{"compound": "B2TeSeS2", "space_group": "P-1, no. 2", "method": "PET-MAD-S 1.6+D3(BJ) (machine-learned potential)", "remark": "doubtful: the cell and its end members may not have kept one structure", "mixing energy relative to BSeS and BTeS in the P-1 structure [meV/atom]": 2.547}
{"compound": "B4Te3SeS4", "space_group": "P1, no. 1", "method": "PET-MAD-S 1.6+D3(BJ) (machine-learned potential)", "remark": "doubtful: the cell and its end members may not have kept one structure", "mixing energy relative to BSeS and BTeS in the P-1 structure [meV/atom]": 1.408}